## Pd6GaSe2 (I4mm)
DFT (r2SCAN) results
C_abs/V of a small sphere in water (400–700 nm): 18 μm²/μm³
C_abs/V of a small sphere in water (700–1350 nm): 3.6 μm²/μm³

## Rh3Cu5 (R-3m)
DFT (r2SCAN) results
stiffness matrix element C11: 327 GPa
stiffness matrix element C12: 156 GPa
stiffness matrix element C13: 125 GPa
stiffness matrix element C33: 305 GPa
stiffness matrix element C44: 64.8 GPa
stiffness matrix element C14: 33.6 GPa

## monoclinic AlPt6La2Ge (No. 12)
DFT (r2SCAN) results
Al 3p electron count per atom (filled states): 2.1
DOS-weighted average of E − EF over occupied Al 3p states: -3.72 eV
Ge 4s electron count per atom (filled states): 1.4
DOS-weighted average of E − EF over occupied Ge 4s states: -9.84 eV
Ge 4p electron count per atom (filled states): 2.9
DOS-weighted average of E − EF over occupied Ge 4p states: -4.24 eV

## tetragonal Au2SrTe2 (No. 141)
r2SCAN+rVV10 results
ΔEf: -0.7 eV/atom

## cubic SnPtNb6 (No. 200)
DFT (r2SCAN) results
Vzz(Nb): -6.34 ×10²¹ V/m²
asymmetry parameter of the electric field gradient at Nb: 0.90
magnitude of CQ(Nb): 49.1 MHz
highest nuclear quadrupole resonance frequency of niobium: 7.62 MHz
Vzz(Pt): 0.00 ×10²¹ V/m²
Vzz(Sn): 0.00 ×10²¹ V/m²

## orthorhombic Hf2YP3 (No. 71)
DFT (r2SCAN) results
distance between the nearest hafnium and phosphorus atoms: 2.64 angstrom
distance between the nearest yttrium and phosphorus atoms: 2.68 angstrom

## V2W3Cr (Cmmm)
DFT (r2SCAN) results
distance between the nearest tungsten and chromium atoms: 2.62 angstrom
distance between the nearest vanadium and tungsten atoms: 2.63 angstrom

## Cs2HgPo (Fm-3m)
r2SCAN+rVV10 results
E_hull: 4 meV/atom
atomization energy per atom: 2.04 eV/atom
density ρ: 6.19 g/cm^3
ΔHf (incl. SOC): -0.798 eV/atom

## monoclinic Co2La3Si4 (No. 12)
DFT (r2SCAN) results
ΔEf: -0.7 eV/atom

## orthorhombic Al5PtV6 (No. 71)
DFT (r2SCAN) results
remark: With all its spins parallel, the crystal lies 135 meV per spin above this order in r2SCAN, which is far less than in the model. So its spins don't follow the model, and none of these values can be relied on
Néel transition temperature: 1570 K
MFA critical temperature Tc: 2110 K
Curie–Weiss θ: -1660 K
total magnon bandwidth W_mag: 708 meV
max. magnon speed: 190 km/s
smallest spin wave velocity: 150 km/s

## Ba5Pd2Ga (I4/mcm)
DFT (r2SCAN) results
Ba-5d N(EF) per eV per Ba atom: 0.58
Pd-4d N(EF) per eV per Pd atom: 0.077
Ga-4s N(EF) per eV per Ga atom: 0.027
Ga-4p N(EF) per eV per Ga atom: 0.72

## tetragonal Ag5Ca4Ba (No. 123)
DFT (r2SCAN) results
Drude plasma frequency: 4.69 eV
root mean square (RMS) electron velocity on the Fermi surface: 5.69 ×10⁵ m/s
λ × ρ0: 14.4 ×10⁻¹⁶ Ω m²
smallest principal plasma frequency: 4.26 eV
maximum plasma frequency: 4.89 eV
product of resistivity and electron mean free path along the most favourable axis: 12.9 ×10⁻¹⁶ Ω m²